According to r²SCAN, TiWSi4 (space group Amm2) has a density of states within about 0.2 eV of the Fermi level of 0.490 states/eV per atom.